First-principles data

## monoclinic Ta3Ag (space group No. 10)
PET-OMAD-S (machine-learned potential) results
cell volume per atom: 17 Å^3/atom

## tetragonal LiAgIn2Se4 (space group No. 82)
PET-OMat-S (machine-learned potential) results
cell volume per atom: 28 Å^3/atom